At the r2SCAN+rVV10 level, NaDy₂NbO₆ [#14] shows a shear modulus of 65 GPa and a Young's modulus of 166 GPa.